Simulation summary

Na3MoO4Cl (space group P4/nmm, No. 129), ion: Na, by: vacancy
functional: the learned potential PET-MAD (on structures that it relaxed and DFT didn't)
MLIP energy barrier for sodium migration via the vacancy mechanism: 0.41 eV
MLIP migration energy for three-dimensional vacancy-mediated Na diffusion: 0.81 eV

NaCuO2 (sodium cuprate(III)) (space group C2/m, No. 12), ion: Na, by: vacancy
functional: the learned potential PET-MAD (on structures that it relaxed and DFT didn't)
MLIP energy barrier for sodium migration via the vacancy mechanism: 0.06 eV
MLIP migration energy for three-dimensional vacancy-mediated Na diffusion: 2.35 eV

CsNaO (space group P4/nmm, No. 129), ion: Na, by: vacancy
functional: the learned potential PET-MAD (on structures that it relaxed and DFT didn't)
MLIP energy barrier for sodium migration via the vacancy mechanism: 0.28 eV

NaNbN2 (space group R-3m, No. 166), ion: Na, by: vacancy
functional: the learned potential PET-MAD (on structures that it relaxed and DFT didn't)
MLIP energy barrier for sodium migration via the vacancy mechanism: 0.86 eV

KNaCa2H6 (space group Pmc21, No. 26), ion: Na, by: vacancy
functional: the learned potential PET-MAD (on structures that it relaxed and DFT didn't)
MLIP energy barrier for sodium migration via the vacancy mechanism: 0.61 eV

KNa3HgO3 (space group P4/nmm), ion: Na, by: vacancy
functional: the learned potential PET-MAD (on structures that it relaxed and DFT didn't)
MLIP energy barrier for sodium migration via the vacancy mechanism: 0.23 eV

Na3BaLaO4 (space group Cm, No. 8), ion: Na, by: vacancy
functional: the learned potential PET-MAD (on structures that it relaxed and DFT didn't)
MLIP energy barrier for sodium migration via the vacancy mechanism: 0.33 eV
MLIP migration energy for three-dimensional vacancy-mediated Na diffusion: 3.98 eV

Na3PO4 (tribasic sodium phosphate) (space group R3c, No. 161), ion: Na, by: vacancy
functional: the learned potential PET-MAD (on structures that it relaxed and DFT didn't)
MLIP energy barrier for sodium migration via the vacancy mechanism: 0.03 eV
MLIP migration energy for three-dimensional vacancy-mediated Na diffusion: 0.43 eV

thenardite (anhydrous sodium sulfate), ion: Na, by: vacancy
functional: the learned potential PET-MAD (on structures that it relaxed and DFT didn't)
MLIP energy barrier for sodium migration via the vacancy mechanism: 0.10 eV
MLIP migration energy for three-dimensional vacancy-mediated Na diffusion: 0.83 eV

Na2CdCl4 (space group Pbam, No. 55), ion: Na, by: vacancy
functional: the learned potential PET-MAD (on structures that it relaxed and DFT didn't)
MLIP energy barrier for sodium migration via the vacancy mechanism: 0.21 eV
MLIP migration energy for three-dimensional vacancy-mediated Na diffusion: 0.60 eV